Calculated properties

tetragonal Ti<sub>4</sub>MnRh<sub>3</sub> [P4/mmm] | PBEsol | lowest optical phonon at the zone centre (negative if imaginary): 64.15 cm⁻¹
triclinic KInIBr<sub>2</sub> [P1] | r²SCAN+D3(BJ) | formation energy: -1.42 eV per atom
tetragonal Mg<sub>5</sub>Hf<sub>3</sub> [P4/mmm] | MS0 (remark: doubtful: it includes the strain energy of another functional's geometry) | formation energy: 0.03 eV per atom
hexagonal Zr<sub>5</sub>Si<sub>4</sub> [P6<sub>3</sub>/mcm], neutral point defect V<sub>Zr</sub> (7-fold site), 36-atom cell | r2SCAN | mean outward shift of the defect site's first shell of neighbours: -0.049 Å | largest shift of a host atom: 0.356 Å
Ti3Ir2Ge3 [P-62m], (10-10) surface, 12.2 Å film | LDA (remark: doubtful: it includes the strain energy of another functional's geometry) | surface energy: 2.33 J/m²
SrRh2As2 [I4/mmm], (101) surface, 19.1 Å film | LDA | work function: 4.49 eV
CdZnSeTe [I212121], Bi substituting for Se (site 2 of 2), 1 in 8 | r2SCAN | computed widest gap near the Fermi level: 0.384 eV | computed gap between filled and empty levels: 0.000 eV
InSn<sub>2</sub>, (001) surface slab, about 7 Å thick, with Si for the outermost Sn | sX-LDA (remark: doubtful) | work function: 4.82 eV
cubic TaNi<sub>3</sub> [Pm-3n], point defect Cu<sub>Ni</sub>, 1 in 24 | PBEsol | substitution energy: 0.25 eV
zinc metasilicate ilmenite, point defect Cu<sub>Si</sub>, 1 in 8 | HSE06 (remark: doubtful: the run may have ended in a false, metastable or unconverged electronic or spin state) | computed widest gap near the Fermi level: 2.954 eV | computed gap between filled and empty levels: 0.000 eV
trigonal Sn<sub>8</sub>Ge<sub>7</sub>Si [P3m1], neutral point defect Si<sub>Ge</sub> (site 6 of 7), 48-atom cell, from the pure elements | r2SCAN | formation energy: 0.23 eV
Cd<sub>4</sub>ZnS<sub>5</sub>, (010) surface slab, about 10 Å thick ({110} on the underlying cubic axes), with Se for the outermost S | LDA | ionization potential: 5.81 eV